- PdTa$_{2}$S$_{2}$Se$_{4}$ (C2/m, #12), -1% biaxial strain parallel to (010): PBE+D3(BJ) largest Ta–ligand distance in the first coordination shell 2.719 Å, ε$_{zz}$ (z normal to the (010) plane) 0.260 %
- Sn3S2Se4, sheet: PBEsol calculated lowest direct bandgap 0.809 eV
- Pb$_{3}$ZrTi$_{2}$O$_{9}$ (lead zirconium titanium oxide) (Pm, #6), [010] axis strained uniaxially by -1.5%: PBEsol (remark: doubtful) directionally averaged hole effective mass (harmonic mean) 0.517 mₑ
- Ge3Si3N8 (Pm), -1.5% biaxial strain in the (001) plane: r²SCAN elastic strain energy 7.172 meV per atom, mean in-plane normal stress in the tension-positive convention -6.685 GPa
- NbMoS4, sheet: PW91 work function φ 6.1 eV
- Nb3CN2 (C2/m), -2.25% biaxial strain in the (001) plane: rSCAN calculated bandgap energy 0.0 eV
- ZrMoCN (P3m1, #156), [0001] axis strained uniaxially by -3%: LDA volume 11 Å³ per atom
- WC-type niobium nitride (P-6m2, #187): PBEsol (remark: without LO-TO splitting) highest optical phonon frequency at Γ 548 cm⁻¹